| Compound | Symmetry | Case | Theory | Remark | Result |
|---|---|---|---|---|---|
| U5Mo | P6mm | - | r2SCAN+rVV10 | the magnetic order is undecided | largest atom-resolved magnetic moment 0.65 μ_B; net magnetization 0.04 T; Fermi-level spin polarization magnitude 6 %; E(lowest non-FM order) − E(FM) 2.1 meV per magnetic atom |
| LaPr4Ga | P-3m1 | - | DFT-r2SCAN | 4f levels left out | calculated VBM–CBM gap 0.00 eV |
| CrTm₂SbO₇ | Imma | - | r2SCAN+U | - | density 8.06 g/cm³; formation energy with respect to competing phases -1 meV/atom |
| marcasite-type ruthenium ditelluride | - | temperature: 600, bands: hse06, doping: 21 | r2SCAN's bands fitted to HSE06's (with spin-orbit coupling) | - | band gap E_g used in the calculation (HSE06 including spin–orbit interaction, overlap counted as negative) 0.97 eV |
| TaNb2B2 | P4/mbm | (110) surface | DFT-r2SCAN | - | E_surf 3.43 J m⁻² |
| rhenium aluminum silicide (ReAlSi) | I4mm | - | DFT-r2SCAN | - | volume per atom 13.5 Å^3/atom |
| La₃B₁₅H₂ | I4/mmm | - | DFT-r2SCAN | - | transparency bandwidth above the lowest plasmon energy 0.00 eV; spectral width of the hyperbolic region 0.00 eV; metric chroma (C*) 14; CIE 1976 lightness (L*) 53; a* (redness/greenness) -10; b* -9 |
| copper titanium tantalum oxide (Cu₃TiTa₃O₁₁) | Cc | - | r2SCAN+U | - | calculated direct band gap 2.18 eV |